[r2SCAN+SOC] BaO₇P₂Zn [No. 2], CB electrons: absolute Seebeck coefficient S(T = 900 K) at doping level N = 1e+18 cm⁻³ = -561 μV/K, absolute Seebeck coefficient S(T = 900 K) at doping level N = 1e+19 cm⁻³ = -364 μV/K, absolute Seebeck coefficient S(T = 900 K) at doping level N = 1e+20 cm⁻³ = -178 μV/K
[r2SCAN+U] BaCo2(AsO4)2 [R-3], at 300 K: wavenumber below which vibrational modes carry 50% of the heat current = 53 cm⁻¹, wavenumber below which vibrational modes carry 90% of the heat current = 198 cm⁻¹
[r2SCAN] GaYb [No. 221]: square root of the per-axis mean-square displacement (MSD) of Yb at 0 K = 0.038 Å, square root of the per-axis mean-square displacement (MSD) of Ga at 0 K = 0.049 Å
[HSE06+SOC] InS₂Y [No. 160], holes: absolute Seebeck coefficient S(T = 300 K) at doping level N = 1e+18 cm⁻³ = 366 μV/K, absolute Seebeck coefficient S(T = 300 K) at doping level N = 1e+19 cm⁻³ = 179 μV/K, absolute Seebeck coefficient S(T = 300 K) at doping level N = 1e+20 cm⁻³ = 53 μV/K
[r2SCAN+rVV10] rock-salt LaSb [No. 225]: average phonon frequency = 104 cm⁻¹, Θ_D from the first moment of the phonon DOS = 200 K, width of the widest forbidden frequency range between phonon bands = 0 cm⁻¹, zero-point energy (ZPE) = 19.4 meV per atom, gravimetric heat capacity at constant volume (298 K) = 0.187 J/(g K); vs experiment: Debye temperature = 211 K
[r2SCAN+U and HSE06] FeVMoO7 [P-1]: high-frequency dielectric constant = 4.00, ionic contribution to the dielectric constant = 7.42, index of refraction (n) = 2.00, Δn = 0.141, sub-bandgap reflectance = 0.111, electronic polarizability = 17.2 Å³ per formula unit
[HSE06+SOC] Ba₂O₆SrW [No. 12], CB electrons: absolute Seebeck coefficient S(T = 900 K) at doping level N = 1e+18 cm⁻³ = -717 μV/K, absolute Seebeck coefficient S(T = 900 K) at doping level N = 1e+19 cm⁻³ = -519 μV/K, absolute Seebeck coefficient S(T = 900 K) at doping level N = 1e+20 cm⁻³ = -324 μV/K, absolute Seebeck coefficient S(T = 900 K) at doping level N = 1e+21 cm⁻³ = -146 μV/K
[r2SCAN+SOC] Ca2Ga2O5 [Ima2], holes: absolute Seebeck coefficient S(T = 600 K) at doping level N = 1e+18 cm⁻³ = 668 μV/K, absolute Seebeck coefficient S(T = 600 K) at doping level N = 1e+19 cm⁻³ = 470 μV/K, absolute Seebeck coefficient S(T = 600 K) at doping level N = 1e+20 cm⁻³ = 272 μV/K, absolute Seebeck coefficient S(T = 600 K) at doping level N = 1e+21 cm⁻³ = 85 μV/K